clean (101) face of TiO₂ in the anatase structure, surface Ti atom (bonded to 5 O and H; 0.9 Å below the adsorbate-free surface's top heavy atom) beside intact adsorbed trisilylamine, coverage 0.86 × 10¹⁴ cm⁻²
functional: HSE06 ΔSCF on r2SCAN+rVV10 geometries
remark: its lab check passed, but had no case like this; its calibration, in a metal, may not carry over; at best metastable, as a reacted form is lower; less sure, as electrons probably drifted into a level that the hole pulls down; less sure for a transition metal in a compound
Ti 2p3/2 core-level binding energy (CLBE, from the surface's pre-adsorption vacuum level, aligned to one measured peak): 463.49 eV